DFT results

## (11-20)-oriented InAl2BAs4 surface (space group R3m), 5.9 Å film
DFT-PBEsol results
vacuum work function: 4.7 eV

## Mg2Ir5B2As (space group P4/mbm), F substituting for B, 1 in 12
DFT-HSE06 results
electronic density of states near the Fermi level (within about 0.4 eV): 0.187 states/eV per atom

## InGaSe2 (space group P3m1), 2D slab, 3 layers
rev-vdW-DF2 results
remark: doubtful
E_vac − E_CBM: 4.8 eV

## delta-elemental chromium, substitutional Mg dopant (14-fold site), 1 in 32
DFT-PBEsol results
substitution energy: 2.5 eV

## (010)-oriented iron(II) diphosphate surface (space group P21/c), 14.7 Å film
DFT-PBEsol results
magnetic moment per atom: 0.7 Bohr magnetons per atom

## β-MoSi2 (space group P6222), Mg substituting for Si, 1 in 18
SCAN results
remark: doubtful: it includes the strain energy of another functional's geometry
substitution energy: 0.8 eV

## BaCdBiF (space group P4/nmm), (100) surface, 4.6 Å film
DFT-HSE06 results
mean nearest-neighbour (NN) spacing: 2.706 Å
vertical distance between the film's topmost and bottommost nuclei: 3.656 Å
shortest interatomic contact: 2.525 Å

## (11-20)-oriented CuZnOS surface (space group P3m1), 6.6 Å film
DFT-PBEsol results
vacuum work function: 5.6 eV

## (100)-oriented WRh2Cu surface (space group I4/mmm), 5.8 Å film
r²SCAN+SOC results
electronic density of states near the Fermi level (within about 0.2 eV): 0.983 states/eV per atom

## Ge2C (space group I41/amd), neutral O in an interstitial position, 30-atom cell
DFT-r2SCAN results
electronic density of states near the Fermi level (within about 0.4 eV): 0.092 states/eV per atom

## LiSc2NbN4 (space group Fmm2), neutral antisite Sc on the Li sublattice, 32-atom cell, from the pure elements
DFT-HSE06 results
remark: doubtful: it includes the strain energy of another functional's geometry
E_f: -2.2 eV

## (110)-oriented VPd2Ag surface (space group P4/mmm), 7.8 Å film
DFT-r2SCAN results
surface energy γ: 1.6 J/m^2

## HfZr2Pd4As4 (space group P1), neutral As vacancy (site 2 of 4), 33-atom cell
DFT-r2SCAN results
electronic density of states near the Fermi level (within about 0.4 eV): 0.299 states/eV per atom

## (010)-oriented InGaAs2 surface (space group Pmc21), 7.2 Å film
DFT (LDA) results
E_vac − E_CBM: 4.2 eV

## chalcopyrite silver aluminium diselenide, vanadium incorporated on the Ag sublattice, 10% V
BLYP results
total magnetic moment per cell: 3.926 μ_B
maximum local spin moment: 3.370 μ_B

## MgTi2Ga2 (space group P4/mbm)
DFT-PBEsol results
ΔH_f: -0.3 eV atom⁻¹

## In8N3As5 (space group I-4m2), neutral N vacancy (site 1 of 2), 32-atom cell, from the pure elements
PET-OMat-S (machine-learned potential) results
E_f: 0.2 eV

## (010)-oriented Sc5HfN6 surface (space group C2/m), 14.2 Å film
DFT-HSE06 results
vacuum work function: 1.9 eV

## HfTiPd4O12 (space group C2/m)
DFT-HSE06 results
crystal density: 7.343 g/cm^3
mean nearest-neighbour (NN) spacing: 1.973 Å
unit-cell parameter a: 10.07 Å
cell parameter along the b axis: 8.704 Å
length of lattice vector c: 5.024 Å
lattice angle β of the conventional cell: 119.9 °

## (010)-oriented KRuO3 surface (space group P21/c), 8.2 Å film
r²SCAN+D3(BJ)-ATM results
ionization potential: 4.4 eV

## (110)-oriented Pt3Sb2 surface (space group Ibam), 11.1 Å film
r²SCAN+D3(BJ) results
electronic density of states near the Fermi level (within about 0.2 eV): 0.415 states/eV per atom

## Ca4Zr3TaN8 (space group R-3m), As substituting for N (next to 3 Ca and 3 Zr), 1 in 16
MACE-MPA-0 (machine-learned potential) results
substitution energy: 3.9 eV

## LaAuAl (space group Imm2)
DFT-HSE06 results
calculated band gap E_g: 0.0 eV

## Ti4VN4 (space group I4/m)
SevenNet-l3i5 (machine-learned potential) results
bulk modulus B: 240 GPa